Simulation summary

| Formula | Symmetry | System | Method | Remark | Result |
|---|---|---|---|---|---|
| WMo2S4Se2 | P3m1 | neutral Mo vacancy (next to 6 S), 36-atom cell | rev-vdW-DF2 | doubtful: the moment doesn't fit the electron count, so bands are partly filled on this k-mesh | net magnetic moment of the simulation cell (spin only) 1.742 Bohr magnetons; largest local spin magnetic moment μ_spin 0.248 Bohr magnetons |
| MoS2 | - | Cl replacing S in a sheet, with 7.14% chlorine | DFT (PBEsol) | - | net magnetic moment of the simulation cell (spin only) 1 Bohr magnetons; largest local spin magnetic moment μ_spin 0.225 Bohr magnetons |
| MnS | R-3m | neutral Mn vacancy, 28-atom supercell | rSCAN | doubtful: the moment doesn't fit the electron count, so bands are partly filled on this k-mesh | net magnetic moment of the simulation cell (spin only) 3.473 Bohr magnetons; largest local spin magnetic moment μ_spin 4.198 Bohr magnetons |
| HfZr2SiO8 | Cmm2 | neutral Zr vacancy (site 2 of 2), 24-atom supercell | DFT (PBE) | - | net magnetic moment of the simulation cell (spin only) 3.969 Bohr magnetons; largest local spin magnetic moment μ_spin 0.636 Bohr magnetons |
| Si clathrate VIII | - | substitutional P atom (site 2 of 4), with 4.35% phosphorus | SCAN | doubtful | net magnetic moment of the simulation cell (spin only) 0.000 Bohr magnetons; largest local spin magnetic moment μ_spin 0.000 Bohr magnetons |
| 1T-HfS2 | P-3m1 | Sb substituting for Hf, under +3% of biaxial strain in the (0001) plane, 1 in 9 | revPBE | doubtful: the moment doesn't fit the electron count, so bands are partly filled on this k-mesh | net magnetic moment of the simulation cell (spin only) 0.691 Bohr magnetons; largest local spin magnetic moment μ_spin 0.091 Bohr magnetons |
| MgSiO3 | R3c | neutral Mg vacancy, 40-atom cell | r2SCAN+D3(BJ)-ATM | - | net magnetic moment of the simulation cell (spin only) 2 Bohr magnetons; largest local spin magnetic moment μ_spin 0.262 Bohr magnetons |
| TlPF6 | R-3m | Pb replacing Tl, -1% biaxial strain in the (0001) plane (indexed on the ordered cell), 1 in 4 | DFT-LDA | - | net magnetic moment of the simulation cell (spin only) 1 Bohr magnetons; largest local spin magnetic moment μ_spin 0.985 Bohr magnetons |
| AlIn2Sc3N6 | P3m1 | neutral N vacancy (site 4 of 6), 36-atom supercell | vdW-DF-cx | doubtful: the moment doesn't fit the electron count, so bands are partly filled on this k-mesh | net magnetic moment of the simulation cell (spin only) 0.871 Bohr magnetons; largest local spin magnetic moment μ_spin 0.171 Bohr magnetons |
| Zn4CdMgO6 | P1 | Mn replacing Zn (site 4 of 4), 1/8 substitution | DFT (PBEsol) | - | net magnetic moment of the simulation cell (spin only) 4.938 Bohr magnetons; largest local spin magnetic moment μ_spin 3.794 Bohr magnetons |
| Sn2TiHfS8 | C2/m | neutral S vacancy (next to 2 Sn and 1 Ti), 24-atom supercell | PW91 | doubtful | net magnetic moment of the simulation cell (spin only) 0.282 Bohr magnetons; largest local spin magnetic moment μ_spin 0.095 Bohr magnetons |
| InSe | - | Sn replacing In in a sheet, 1/24 substitution | DFT (PBE) | doubtful | net magnetic moment of the simulation cell (spin only) 0.500 Bohr magnetons; largest local spin magnetic moment μ_spin 0.104 Bohr magnetons |
| GeSi5N8 | I-4 | Al replacing Si (site 2 of 2), 1/10 substitution | DFT-LDA | - | net magnetic moment of the simulation cell (spin only) 0.999 Bohr magnetons; largest local spin magnetic moment μ_spin 0.085 Bohr magnetons |
| ScGaAlInO6 | R3 | Pb substituting for Sc, 1 in 4 | r2SCAN meta-GGA | - | net magnetic moment of the simulation cell (spin only) 1 Bohr magnetons; largest local spin magnetic moment μ_spin 0.164 Bohr magnetons |
| beta-Si3N4 | - | neutral N vacancy (site 1 of 2), 28-atom supercell | HSE06 hybrid DFT | doubtful | net magnetic moment of the simulation cell (spin only) 0.000 Bohr magnetons; largest local spin magnetic moment μ_spin 0.000 Bohr magnetons |
| KCrAs2S7 | C2 | Br substituting for S (site 1 of 4), 1 in 21 | DFT (PBEsol) | - | net magnetic moment of the simulation cell (spin only) 8 Bohr magnetons; largest local spin magnetic moment μ_spin 2.606 Bohr magnetons |
| Mo2SSe3 | P3m1 | neutral antisite S on the Mo sublattice (next to 3 S and 3 Se), 24-atom supercell | DFT-LDA | doubtful: the moment doesn't fit the electron count, so bands are partly filled on this k-mesh | net magnetic moment of the simulation cell (spin only) 0.653 Bohr magnetons; largest local spin magnetic moment μ_spin 0.112 Bohr magnetons |
| InGa3Se2S2 | P3m1 | P substituting for Se (site 2 of 2), 1 in 8 | DFT-LDA | doubtful | net magnetic moment of the simulation cell (spin only) 0.002 Bohr magnetons; largest local spin magnetic moment μ_spin 0.000 Bohr magnetons |
| Ge5Si | P3m1 | P replacing Si, 1/4 substitution | DFT (PBEsol) | doubtful | net magnetic moment of the simulation cell (spin only) 0.322 Bohr magnetons; largest local spin magnetic moment μ_spin 0.039 Bohr magnetons |
| 2H-WSe2 | - | neutral H interstitial, (0001)-oriented, in-plane biaxial strain of +0.8%, supercell size 24 atoms | PBE+D3(BJ) | doubtful | net magnetic moment of the simulation cell (spin only) 0.089 Bohr magnetons; largest local spin magnetic moment μ_spin 0.013 Bohr magnetons |
| SrCaTi2O6 | I-42m | In substituting for Ti, 1 in 8 | DFT (PBEsol) | doubtful: the moment doesn't fit the electron count, so bands are partly filled on this k-mesh | net magnetic moment of the simulation cell (spin only) 0.798 Bohr magnetons; largest local spin magnetic moment μ_spin 0.055 Bohr magnetons |
| Li4H3O3Br | P21/m | Co substituting for Li (site 1 of 3), 6.25% Co | DFT (PBE) | - | net magnetic moment of the simulation cell (spin only) 2 Bohr magnetons; largest local spin magnetic moment μ_spin 1.799 Bohr magnetons |
| L12 Pt3Ni | - | Mn replacing Ni, 1/8 substitution | DFT (PBEsol) | doubtful | net magnetic moment of the simulation cell (spin only) 11.51 Bohr magnetons |
| TiZrO4 | Cm | vanadium replacing Ti (4-fold site), with 25% vanadium | DFT-LDA | - | net magnetic moment of the simulation cell (spin only) 1 Bohr magnetons; largest local spin magnetic moment μ_spin 0.984 Bohr magnetons |